amorphous Mo₂C with one Mo atom replaced by Au, mean over sites | PBEsol on r2SCAN geometries (remark: not checked against measurements; a learned potential made the glass; some hops end in hardly any well; some hops differ from the host atom's; sites were chosen for an easy hop of the host's atom) | vacancy-hop activation energy relative to Mo self-diffusion (migration barrier difference minus binding energy): -1.14 eV